First-principles data

Task: estimate the DFT (PBEsol) result for the band of the Ge-H stretch of GeH2 bonded to C and Si (the higher in wavenumber of 2 such; one mode per cell) at the reacting site after the step GeH3CH3(g) → GeH2CH3* + H* (at the two atoms of one dimer (bare Si and bare Si)) on clean Si(001)-2×1 (2.4 nm² cell) (remark: the product may have lower forms).
Answer: average length of the bonds undergoing the stretching vibration 1.539 Å

Task: estimate the DFT (PBEsol) result for the band of the Si-O stretch of OH bonded to Si (mixed with the bend of OH bonded to Si; motion of the slab's own bonds; the lower in wavenumber of 2 such; 3 modes per cell) at the reacting site before the step O-H* + Hf(MeCp)2Me(OMe) → O-Hf(MeCp)2Me* + MeOH on (101)-oriented alpha-cristobalite SiO₂ with 4.9 Q3 Si-OH surface sites per nm² (in-plane cell area of 1.6 nm²).
Answer: average length of the bonds undergoing the stretching vibration 1.641 Å

Task: estimate the rev-vdW-DF2 result for the band of the Hf-Cl stretch of Cl bonded to two Hf (one mode per cell) at the reacting site after the step O-H* + HfCl4 → O-HfCl3* + HCl on hydroxylated m-HfO₂(001) with 7.6 bridging OH/nm² (in-plane cell area of 1.1 nm²) (remark: the product may have lower forms).
Answer: average length of the bonds undergoing the stretching vibration 2.433 Å

Task: estimate the r²SCAN+rVV10 result for the band of the symmetric Ru-Si stretch of SiH bonded to three Ru (one mode per cell) at the reacting site after the step SiH3(NiPr2) → SiH3* + NiPr2* on bare Ru(0001) (1.0 nm² cell) (remark: the product may have lower forms).
Answer: average length of the bonds undergoing the stretching vibration 2.338 Å and Cartesian force constant of the bonded pair projected onto the bond axis 7.9 eV/Å²

Task: estimate the rev-vdW-DF2 result for the band of the N-H stretch of weakly hydrogen-bonded NH bonded to two Si (one mode per cell) at the reacting site after the step O-H* + HfCl4 → O-HfCl3* + HCl on β-Si₃N₄(0001) covered with OH (6.0 nm⁻²) and NH (6.0 nm⁻²) (in-plane cell area of 1.5 nm²) (remark: the product may have lower forms).
Answer: average length of the bonds undergoing the stretching vibration 1.026 Å

Q: What does rev-vdW-DF2 give for the band of the symmetric W-C stretch of C bonded to O and W (mixed with the skeletal bend at C bonded to O and W; one mode per cell) at the reacting site after the step W(CO)6 → W(CO)5* + CO* on pristine Mo(110) (in-plane cell area of 1.1 nm²) (remark: the product may have lower forms)?
A: The average length of the bonds undergoing the stretching vibration is 2.042 Å.

Task: estimate the rev-vdW-DF2 result for the band of the O-H stretch of hydrogen-bonded OH bonded to two Al (the highest in wavenumber of 4 such; one mode per cell) at the reacting site after the step O-H* + (O)2HfCl2* → (O)3HfCl* + HCl (earlier: HfCl4 binds at O-H and loses Cl as HCl, then the grafted group loses Cl as HCl to another O-H) on hydroxylated α-Al₂O₃(0001) (15.3 bridging OH/nm²) (in-plane cell area of 1.4 nm²) (remark: the product may have lower forms).
Answer: average length of the bonds undergoing the stretching vibration 0.969 Å

Task: estimate the rev-vdW-DF2 result for the band of the antisymmetric As-H stretch of AsH2 bonded to Ge (one mode per cell) at the reacting site after the step AsH3(g) → AsH2* + H* (at the two atoms of one dimer (bare Ge and bare Ge)) on clean Ge(001)-2×1 (2.6 nm² cell) (remark: the product may have lower forms).
Answer: average length of the bonds undergoing the stretching vibration 1.541 Å